Simulation summary

HCHO(a) → HCO(a) + H(a) on the Ru(10-15) facet by optB88-vdW//rev-vdW-DF2 (remark: the same calculation in rev-vdW-DF2 missed its lab check) -> activation energy (E_a) relative to the adsorbed reactant state 0.27 eV, transition-state energy relative to the gas-phase reactant -1.52 eV